Computed values

According to optB88-vdW//rev-vdW-DF2, adsorbed BH2 on Ir(211) bearing 1.6 preadsorbed 1,1,1,5,5,5-hexafluoroacetylacetonate (hfac) groups per nm² (1.82 nm² cell, hfac: hexafluoroacetylacetonate) (remark: the same calculation in rev-vdW-DF2 missed its lab check on clean surfaces; an adsorbed state may be short-lived; the clean surface's cell may differ in width) has an adsorption energy relative to that on the clean surface (positive = destabilized) of 0.27 eV.
At the rev-vdW-DF2 level, CH3CH2O adsorbed on Mo(110) precovered with 1.7 C6H6 per nm² (1.75 nm² cell) (remark: this method missed its lab check on clean surfaces; the clean surface's cell may differ in width) shows an adsorption energy relative to that on the clean surface (positive = destabilized) of 0.12 eV.
At the optB88-vdW//rev-vdW-DF2 level, CH3OH adsorbed on the Ru(0001) surface with 2.5 preadsorbed acetylacetonate ligands per nm² (1.59 nm² cell, acac: acetylacetonate) (remark: the same calculation in rev-vdW-DF2 missed its lab check on clean surfaces; the clean surface's cell may differ in width) shows an adsorption energy relative to that on the clean surface (positive = destabilized) of -0.11 eV.
At the optB88-vdW//rev-vdW-DF2 level, COOH adsorbed on the Rh(111) surface with 1.3 preadsorbed acetylacetonate ligands per nm² (1.57 nm² cell, acac: acetylacetonate) (remark: the same calculation in rev-vdW-DF2 missed its lab check on clean surfaces; the clean surface's cell may differ in width) shows an adsorption energy relative to that on the clean surface (positive = destabilized) of -0.25 eV.